{"formula": "orthorhombic Tl₂Ca₂O₅ (thallium calcium oxide)", "sg": "Cmc2₁, No. 36", "xc": "r²SCAN", "average Bader charge of Tl [e]": 1.49, "average Bader charge of Ca [e]": 1.59, "average Bader charge of O [e]": -1.23}
{"formula": "tetragonal NdMnAsO", "sg": "P4/nmm, No. 129", "xc": "HSE", "remark": "4f levels left out", "computed VBM–CBM gap [eV]": 1.60}
{"formula": "monoclinic LiAsO₃", "sg": "C2/c, No. 15", "xc": "r²SCAN", "E_form [eV atom⁻¹]": -1.69}
{"formula": "orthorhombic intermetallic CoNiPt₂", "sg": "Pmmm, No. 47", "xc": "r²SCAN", "L* value": 86, "color coordinate a*": 0.00, "b* (CIELAB color)": 1, "chroma in the CIE L*a*b* colour space": 1}
{"formula": "trigonal FeTa₂S₄ (iron tantalum sulfide)", "sg": "P3̄m1, No. 164", "xc": "r²SCAN+rVV10", "Fe 3d projected DOS at the Fermi level (states/eV per Fe atom)": 0.81, "Ta 5d projected DOS at the Fermi level (states/eV per Ta atom)": 0.44, "S 3p projected DOS at the Fermi level (states/eV per S atom)": 0.077}
{"formula": "rhombohedral CeAg₃Br₈ (cerium silver bromide)", "sg": "R3̄m, No. 166", "xc": "r²SCAN+rVV10", "plasma frequency ωp [eV]": 0.86, "square root of the mean-square Fermi velocity [×10⁵ m/s]": 1.05, "ρ0 × λ [×10⁻¹⁶ Ω m²]": 81.3, "min. plasma freq. [eV]": 0.75, "highest plasma frequency ωp in any direction [eV]": 0.91, "ρλ along the most favorable axis [×10⁻¹⁶ Ω m²]": 70.1}
{"formula": "orthorhombic intermetallic Mg₇Ag₂Zn₂", "sg": "Imm2, No. 44", "xc": "r²SCAN", "plasma frequency ωp [eV]": 6.27, "square root of the mean-square Fermi velocity [×10⁵ m/s]": 9.33, "ρ0 × λ [×10⁻¹⁶ Ω m²]": 12.4, "min. plasma freq. [eV]": 6.08, "highest plasma frequency ωp in any direction [eV]": 6.36, "ρλ along the most favorable axis [×10⁻¹⁶ Ω m²]": 12.1}
{"formula": "perovskite CaPdH₃", "xc": "r²SCAN", "per-atom electron population of the occupied Pd(4d) states": 9.4, "band center ε_4d − EF of occupied Pd states [eV]": -4.23, "per-atom electron population of the occupied H(1s) states": 1.4, "band center ε_1s − EF of occupied H states [eV]": -6.17}
{"formula": "monoclinic AgAuSb₄ (silver gold antimonide)", "sg": "P2₁/c, No. 14", "xc": "r²SCAN+rVV10", "ε1 at 633 nm": -9.6, "ε″(633 nm)": 31}
{"formula": "BaPd5Ge3", "sg": "Cmcm", "xc": "r²SCAN", "barium electric field gradient (Vzz) [×10²¹ V/m²]": 5.59, "Ba-site field-gradient asymmetry parameter": 0.39, "magnitude of CQ(Ba) [MHz]": 31.9, "maximum barium nuclear quadrupole resonance (NQR) frequency [MHz]": 16.4}
{"formula": "monoclinic Cu₃Mo₂O₁₀ (copper molybdenum oxide)", "sg": "P2₁/c, No. 14", "xc": "r²SCAN", "me* (DOS) [m_e]": 1.9, "Nc at 300 K [cm^-3]": 6.5e+19, "spacing of the two lowest conduction bands in the spin channel of the CBM [eV]": 0.00, "absolute energy difference between the majority- and minority-spin conduction band edges [eV]": 0.15, "mh [m_e]": 3.0, "mdh* [m_e]": 2.0}
{"formula": "cubic intermetallic Ti₂ZnGa", "sg": "Fm3̄m, No. 225", "xc": "r²SCAN", "DOS at EF [per eV per atom]": 0.60}
{"formula": "monoclinic intermetallic Ba₂Au₆InGa", "sg": "C2/m, No. 12", "xc": "r²SCAN", "unscreened free-carrier plasma energy ħω_p [eV]": 3.43, "minimum Drude plasma frequency over polarization directions [eV]": 2.82, "plasmonic quality factor −ε1/ε2 at 633 nm": 0.51, "solar absorptivity of the opaque material [%]": 36, "T_lum (film thickness 10 nm) [%]": 32, "width of the energy range where the principal components of Re ε differ in sign [eV]": 0.00}
{"formula": "triclinic MnP₂O₇", "sg": "P1̄, No. 2", "xc": "r²SCAN+U", "Weiss temperature [K]": 8.2}
{"formula": "hexagonal Dy₅Ge₃C", "sg": "P6₃/mcm, No. 193", "xc": "r²SCAN", "absorption cross section per unit volume of a small sphere in water from 400 to 700 nm [μm²/μm³]": 15, "absorption cross section per unit volume of a small sphere in water from 700 to 1350 nm [μm²/μm³]": 6.4}
{"formula": "CsLi7(P2O7)2", "sg": "P-1", "xc": "r²SCAN", "elastic stiffness constant C11 [GPa]": 109, "elastic stiffness constant C12 [GPa]": 31.9, "elastic stiffness constant C13 [GPa]": 30.3, "elastic stiffness constant C22 [GPa]": 110, "elastic stiffness constant C23 [GPa]": 36.6, "elastic stiffness constant C33 [GPa]": 103}
{"formula": "CrCoIr2", "sg": "Amm2", "xc": "r²SCAN", "per-atom electron population of the occupied Cr(3d) states": 5.0, "band center ε_3d − EF of occupied Cr states [eV]": -2.58, "per-atom electron population of the occupied Co(3d) states": 7.7, "band center ε_3d − EF of occupied Co states [eV]": -2.88, "per-atom electron population of the occupied Ir(5d) states": 7.9, "band center ε_5d − EF of occupied Ir states [eV]": -3.84}
{"formula": "Y8AuGe3Te4", "sg": "R-3m", "xc": "r²SCAN+rVV10", "L* value": 66, "color coordinate a*": 2, "b* (CIELAB color)": 1, "chroma in the CIE L*a*b* colour space": 3}
{"formula": "Pt6Cu5P", "sg": "C2/m", "xc": "r²SCAN", "plasma frequency ωp [eV]": 5.03, "square root of the mean-square Fermi velocity [×10⁵ m/s]": 6.04, "ρ0 × λ [×10⁻¹⁶ Ω m²]": 12.5, "min. plasma freq. [eV]": 4.33, "highest plasma frequency ωp in any direction [eV]": 6.02, "ρλ along the most favorable axis [×10⁻¹⁶ Ω m²]": 9.14}
{"formula": "tetragonal intermetallic Ta₄Nb₃Ru", "sg": "P4/mmm, No. 123", "xc": "r²SCAN", "absorption cross section per unit volume of a small sphere in water from 400 to 700 nm [μm²/μm³]": 14, "absorption cross section per unit volume of a small sphere in water from 700 to 1350 nm [μm²/μm³]": 3.9}
{"formula": "cubic Co₃CdN (cobalt cadmium nitride)", "sg": "Pm3̄m, No. 221", "xc": "r²SCAN", "L* value": 73, "color coordinate a*": 6, "b* (CIELAB color)": 12, "chroma in the CIE L*a*b* colour space": 13}
{"formula": "CdIn2Cl2F2", "sg": "C2/m", "xc": "r²SCAN+rVV10", "in-plane electron mass [m_e]": 0.41, "me* (DOS) [m_e]": 0.73, "Nc at 300 K [cm^-3]": 1.6e+19, "ΔE to next CB [eV]": 0.45, "mh [m_e]": 1.3, "in-plane hole effective mass [m_e]": 1.1}
{"formula": "triclinic V₃O₄F₂", "sg": "P1̄, No. 2", "xc": "r²SCAN+U", "electron effective mass m* [m_e]": 2.90}
{"formula": "tetragonal Rb₂OsCl₆ (rubidium osmium chloride)", "sg": "I4/mmm, No. 139", "xc": "r²SCAN+rVV10", "max. atomic-sphere spin moment ms [Bohr magnetons]": 1.18}
{"formula": "tetragonal ordered InI₀.₈Cl₀.₂", "sg": "I4, No. 79", "xc": "r²SCAN+rVV10", "average volume per atom [Å3/atom]": 36.5}
{"formula": "C7H14ClN10O6Sm", "sg": "P-1", "xc": "r²SCAN+rVV10", "remark": "4f levels left out", "ΔE_hull [meV atom⁻¹]": 209, "density [g/cc]": 2.34}
{"formula": "triclinic HgNiPaSe₃ (mercury nickel protactinium selenide)", "sg": "P1̄, No. 2", "xc": "r²SCAN+rVV10", "electron effective mass m* [m_e]": 3.10}
{"formula": "monoclinic intermetallic Ti₈CuSn₂", "sg": "C2/m, No. 12", "xc": "r²SCAN", "average volume per atom [Å3/atom]": 17.4}
{"formula": "tetragonal Cs₄U(SCN)₈", "sg": "P4/n, No. 85", "xc": "r²SCAN+rVV10", "per-atom electron population of the occupied Cs(5p) states": 6.0, "occupied Cs 5p band centre relative to the VBM [eV]": -8.31, "per-atom electron population of the occupied U(6d) states": 1.7, "occupied U 6d band centre relative to the VBM [eV]": -6.13, "per-atom electron population of the occupied U(5f) states": 2.7, "occupied U 5f band centre relative to the VBM [eV]": -0.86}
{"formula": "tetragonal intermetallic FeIr₃Al₄", "sg": "I4/mmm, No. 139", "xc": "r²SCAN", "interband contribution to ε2 at 3 eV": 12, "interband contribution to ε2 at 5 eV": 7.4}
{"formula": "tetragonal AgCdRhF₆ (silver cadmium rhodium fluoride)", "sg": "P4₂nm, No. 102", "xc": "r²SCAN", "per-atom electron population of the occupied F(2p) states": 5.7, "occupied F 2p band centre relative to the VBM [eV]": -4.68}
{"formula": "triclinic C₈H₉N₃O₂", "sg": "P1̄, No. 2", "xc": "r²SCAN+rVV10", "NN C–H separation [Å]": 1.08, "NN C–N separation [Å]": 1.29, "NN C–O separation [Å]": 1.33}